Relaxed structures from a DFT study of Sc on Ga's site next to Si on Ga's site in GaN (P63mc)

They can include metastable forms, forms that only their symmetry keeps from distorting, and reference structures, such as a clean host or a free molecule. Many lattices were held, and may come from another functional. Learned potentials proposed many of the starting structures, and made any amorphous part.

A supercell with the defect (34 Ga, 36 N, 1 Sc and 1 Si atoms, charge +1), relaxed in r2SCAN:
72
Lattice="-7.9599 2.7574 5.1846 7.9599 -2.7574 5.1846 4.7759 8.2721 5.1846" pbc="T T T"
N -0.011 1.83 1.955
Ga -1.605 0.913 2.598
Ga 1.584 0.923 2.583
N 6.339 -1.846 4.54
N -1.616 0.904 4.549
N 1.584 0.916 4.532
N -3.097 3.632 4.513
N 0.027 3.67 4.543
N 4.778 0.915 4.57
N 3.2 3.696 4.563
Ga 4.752 -0.928 5.182
Ga -3.189 1.836 5.191
Ga -0.013 1.834 5.178
Ga 3.179 1.842 5.191
Ga 6.384 1.822 5.182
Ga -1.556 4.586 5.188
Ga 1.599 4.601 5.188
Ga 4.802 4.575 5.192
Ga 3.19 7.358 5.19
N 6.357 7.35 6.966
N 4.756 -0.937 7.142
N -3.193 1.839 7.135
N -0.007 1.83 7.138
N 6.379 1.836 7.129
N -1.588 4.588 7.143
N 1.583 4.608 7.135
N 4.789 4.591 7.132
N 7.957 4.595 7.137
N 3.184 7.35 7.133
N -0.004 7.369 7.141
N 3.166 1.833 7.184
N -4.774 4.596 7.196
Ga 7.956 6.431 7.747
Ga -1.602 0.914 7.773
Ga 1.56 0.883 7.757
Ga 4.8 0.907 7.757
Ga 7.966 0.918 7.777
Ga -3.177 3.676 7.802
Ga 0.007 3.671 7.776
Ga 3.179 3.711 7.764
Ga 6.372 3.667 7.786
Ga 9.553 3.677 7.777
Ga -4.775 6.445 7.793
Ga -1.588 6.428 7.767
Ga 1.584 6.444 7.776
Ga 4.768 6.427 7.751
Ga -0.026 9.2 7.776
N 1.482 0.698 9.748
N 0.024 3.643 9.732
N 6.375 3.674 9.738
N 9.572 3.682 9.73
N 3.179 3.79 9.702
N -1.582 6.419 9.721
N 7.942 6.438 9.694
N 1.564 6.482 9.731
N 4.789 6.454 9.697
N -3.069 9.228 9.781
N -0.152 9.274 9.781
Sc 3.171 1.833 10.318
Ga -0.044 1.807 10.378
Ga 1.579 4.638 10.371
Ga 4.791 4.626 10.365
Ga 7.966 4.603 10.363
Ga 3.188 7.345 10.369
Ga -0.03 7.364 10.379
Ga 6.367 7.356 10.352
Si -1.631 10.087 10.36
N 1.593 4.599 12.323
N 4.778 4.603 12.33
N 3.195 7.343 12.332
N 6.36 7.341 12.294
Ga 4.789 6.434 12.961

A supercell with the defect (34 Ga, 36 N, 1 Sc and 1 Si atoms, charge +1), relaxed in HSE06:
72
Lattice="-7.9599 2.7574 5.1846 7.9599 -2.7574 5.1846 4.7759 8.2721 5.1846" pbc="T T T"
N -0.012 1.83 1.955
Ga -1.605 0.913 2.597
Ga 1.584 0.925 2.583
N 6.339 -1.846 4.541
N -1.616 0.905 4.55
N 1.584 0.915 4.533
N -3.097 3.632 4.514
N 0.027 3.67 4.544
N 4.779 0.914 4.57
N 3.201 3.696 4.565
Ga 4.752 -0.928 5.181
Ga -3.187 1.837 5.191
Ga -0.012 1.834 5.177
Ga 3.179 1.842 5.189
Ga 6.383 1.822 5.182
Ga -1.555 4.586 5.187
Ga 1.599 4.601 5.188
Ga 4.802 4.575 5.193
Ga 3.188 7.36 5.19
N 6.357 7.35 6.968
N 4.756 -0.937 7.143
N -3.192 1.839 7.136
N -0.006 1.829 7.139
N 6.378 1.836 7.131
N -1.588 4.588 7.144
N 1.583 4.608 7.136
N 4.788 4.591 7.132
N 7.957 4.595 7.137
N -0.004 7.369 7.142
N 3.183 7.35 7.133
N 3.166 1.832 7.184
N -4.774 4.597 7.199
Ga 4.766 6.426 7.75
Ga 7.958 6.43 7.746
Ga -1.601 0.914 7.772
Ga 1.56 0.882 7.754
Ga 4.8 0.906 7.756
Ga 7.966 0.919 7.777
Ga -3.176 3.676 7.802
Ga 0.007 3.671 7.776
Ga 3.179 3.71 7.763
Ga 6.372 3.667 7.785
Ga 9.554 3.677 7.776
Ga -4.775 6.446 7.794
Ga -1.589 6.429 7.767
Ga 1.583 6.443 7.776
Ga -0.027 9.2 7.772
N 1.484 0.699 9.749
N 0.024 3.643 9.733
N 6.375 3.674 9.739
N 9.572 3.682 9.73
N 3.179 3.787 9.703
N -1.583 6.42 9.722
N 7.942 6.438 9.695
N 1.564 6.482 9.731
N 4.788 6.455 9.697
N -3.07 9.228 9.781
N -0.151 9.274 9.782
Sc 3.173 1.833 10.321
Ga 6.366 7.355 10.35
Ga -0.046 1.806 10.378
Ga 1.58 4.637 10.37
Ga 4.791 4.627 10.363
Ga 7.965 4.602 10.362
Ga 3.187 7.346 10.368
Ga -0.03 7.361 10.379
Si -1.631 10.087 10.36
N 1.593 4.599 12.324
N 4.778 4.604 12.331
N 3.195 7.343 12.332
N 6.36 7.341 12.294
Ga 4.789 6.435 12.958

A supercell with the defect (34 Ga, 36 N, 1 Sc and 1 Si atoms, charge +1), relaxed in PBEsol:
72
Lattice="-7.9599 2.7574 5.1846 7.9599 -2.7574 5.1846 4.7759 8.2721 5.1846" pbc="T T T"
N -0.012 1.831 1.955
Ga -1.604 0.913 2.598
Ga 1.584 0.925 2.583
N 6.34 -1.846 4.54
N -1.616 0.904 4.549
N 1.583 0.916 4.532
N -3.098 3.633 4.515
N 0.026 3.671 4.543
N 4.779 0.914 4.568
N 3.2 3.696 4.562
Ga 4.752 -0.928 5.182
Ga -3.188 1.836 5.192
Ga -0.013 1.834 5.178
Ga 3.179 1.842 5.189
Ga 6.382 1.822 5.183
Ga -1.556 4.587 5.188
Ga 1.599 4.601 5.188
Ga 4.801 4.574 5.193
Ga 3.188 7.359 5.19
N 6.358 7.35 6.974
N 4.757 -0.936 7.142
N -3.192 1.838 7.136
N -0.007 1.83 7.138
N 6.377 1.836 7.13
N -1.588 4.588 7.143
N 1.583 4.608 7.135
N 4.788 4.591 7.132
N 7.957 4.595 7.137
N 3.184 7.35 7.133
N -0.004 7.368 7.141
N 3.167 1.833 7.18
N -4.773 4.596 7.194
Ga 7.958 6.43 7.749
Ga -1.6 0.914 7.773
Ga 1.561 0.885 7.756
Ga 4.799 0.907 7.758
Ga 7.965 0.919 7.778
Ga -3.176 3.676 7.801
Ga 0.007 3.671 7.776
Ga 3.179 3.709 7.764
Ga 6.372 3.667 7.786
Ga 9.554 3.677 7.777
Ga -4.775 6.446 7.792
Ga -1.588 6.429 7.768
Ga 1.585 6.443 7.776
Ga 4.767 6.426 7.753
Ga -0.025 9.2 7.774
N 1.483 0.706 9.746
N 0.023 3.645 9.731
N 6.375 3.674 9.738
N 9.571 3.682 9.729
N 3.179 3.787 9.703
N -1.583 6.419 9.721
N 7.943 6.438 9.696
N 1.565 6.481 9.73
N 4.789 6.453 9.698
N -3.076 9.224 9.778
N -0.145 9.27 9.778
Sc 3.172 1.834 10.321
Ga -0.044 1.809 10.378
Ga 1.579 4.636 10.371
Ga 4.791 4.625 10.365
Ga 7.966 4.602 10.364
Ga 3.188 7.345 10.369
Ga -0.029 7.361 10.379
Ga 6.366 7.356 10.352
Si -1.63 10.086 10.36
N 1.592 4.599 12.323
N 4.778 4.603 12.33
N 3.195 7.343 12.331
N 6.36 7.342 12.295
Ga 4.788 6.435 12.959

A supercell with the defect (34 Ga, 36 N, 1 Sc and 1 Si atoms, charge +1), relaxed in RPBE:
72
Lattice="-7.9599 2.7574 5.1846 7.9599 -2.7574 5.1846 4.7759 8.2721 5.1846" pbc="T T T"
N -0.011 1.831 1.955
Ga -1.605 0.913 2.598
Ga 1.585 0.923 2.581
N 6.339 -1.846 4.539
N -1.618 0.904 4.55
N 1.583 0.916 4.531
N -3.102 3.635 4.515
N 0.026 3.67 4.544
N 4.778 0.915 4.57
N 3.2 3.697 4.562
Ga 4.751 -0.928 5.183
Ga -3.192 1.837 5.191
Ga -0.014 1.833 5.178
Ga 3.178 1.842 5.191
Ga 6.384 1.821 5.182
Ga -1.557 4.586 5.188
Ga 1.599 4.601 5.188
Ga 4.803 4.574 5.192
Ga 3.191 7.358 5.189
N 6.358 7.35 6.966
N 4.756 -0.936 7.143
N -3.193 1.839 7.135
N -0.007 1.83 7.138
N 6.378 1.836 7.129
N -1.589 4.587 7.143
N 1.583 4.608 7.135
N 4.789 4.59 7.132
N 7.957 4.595 7.137
N 3.185 7.35 7.133
N -0.003 7.369 7.141
N 3.165 1.834 7.183
N -4.774 4.596 7.19
Ga 7.956 6.432 7.747
Ga -1.602 0.915 7.772
Ga 1.561 0.884 7.759
Ga 4.799 0.908 7.757
Ga 7.965 0.918 7.777
Ga -3.178 3.676 7.801
Ga 0.007 3.671 7.776
Ga 3.179 3.709 7.765
Ga 6.372 3.666 7.787
Ga 9.553 3.677 7.777
Ga -4.776 6.445 7.792
Ga -1.588 6.428 7.767
Ga 1.585 6.443 7.776
Ga 4.769 6.426 7.751
Ga -0.026 9.201 7.777
N 1.485 0.7 9.75
N 0.026 3.642 9.731
N 6.375 3.673 9.739
N 9.573 3.682 9.729
N 3.179 3.784 9.705
N -1.582 6.418 9.72
N 7.942 6.438 9.694
N 1.564 6.483 9.73
N 4.79 6.454 9.696
N -3.069 9.227 9.781
N -0.152 9.275 9.781
Sc 3.169 1.833 10.319
Ga -0.043 1.807 10.378
Ga 1.579 4.637 10.371
Ga 4.791 4.625 10.366
Ga 7.967 4.603 10.364
Ga 3.189 7.344 10.37
Ga -0.03 7.364 10.378
Ga 6.367 7.356 10.352
Si -1.63 10.087 10.361
N 1.592 4.599 12.323
N 4.778 4.603 12.331
N 3.196 7.342 12.332
N 6.36 7.342 12.294
Ga 4.789 6.435 12.962
